Task: estimate the DD-PBE0 on HSE06 geometries result for a defect pair of a titanium substitutional on hafnium and a nitrogen substitutional on oxygen in m-hafnium oxide (charge +2, spin 1/2, on the O site with 3 Hf at a mean 2.08 Å, about C1 symmetry, nucleus: Hf with 7 O at 2.02 to 2.25 Å, 3.04 Å from the atom with the most spin) (remark: hardly checked against measurements for such a metal; the isotropic part lacks core polarization).
Answer: ¹⁷⁷Hf Fermi contact hyperfine interaction 29.9 MHz and ¹⁷⁷Hf anisotropic hyperfine parameter b (A∥ = a + 2b) 2.86 MHz

Q: What does r2SCAN on HSE06 geometries give for a defect pair of silicon on the hafnium site and a nitrogen substitutional on oxygen in hafnon (hafnium silicate) (charge -2, spin 1/2, about C1 symmetry, nucleus: Hf with 7 O at 2.12 to 2.29 Å and 1 N at 2.15 Å, 3.05 Å from the atom with the most spin) (remark: the isotropic part lacks core polarization)?
A: The ¹⁷⁷Hf Fermi contact hyperfine interaction is 7.69 MHz and the ¹⁷⁷Hf anisotropic hyperfine parameter b (A∥ = a + 2b) is -0.24 MHz.

Task: estimate the HSE06 result for a defect pair of an aluminum substitutional on zirconium and an aluminum substitutional on zirconium in HZO (HfZrO4) in #7 (polar orthorhombic phase, Hf and Zr in alternate (001) planes, charge -1, spin 1/2, about C1 symmetry, nucleus: Hf with 7 O at 2.03 to 2.32 Å, 2.21 Å from the atom with the most spin) (remark: this charge is never the stable one; the isotropic part lacks core polarization).
Answer: ¹⁷⁷Hf Fermi contact hyperfine interaction -11.7 MHz and ¹⁷⁷Hf anisotropic hyperfine parameter b (A∥ = a + 2b) -0.39 MHz